First-principles data

melt-quenched amorphous InGaZnO$_4$ (quench rate 3 K/ps), Zn atom (bonded to 4 O; 3.29 Å from the defect) at an O vacancy holding two H (charge +2; as one H on metal and a hydroxyl; the missing O was bonded to 2 In, 1 Ga and 1 Zn; nearest metals Ga at 1.9 Å, Zn at 2.1 Å, In at 2.3 Å, In at 2.5 Å and Zn at 3.3 Å) / r²SCAN (remark: not checked against measurements; a learned potential made the glass; without the cell's charged background, about 0.2 eV higher per unit of positive charge; with the core hole its sign may differ) / initial-state Zn 1s core-level binding energy shift relative to the Zn average in the defect-free film -0.04 eV / initial-state Zn 1s core-level binding energy shift relative to the same atom in the defect-free structure 0.15 eV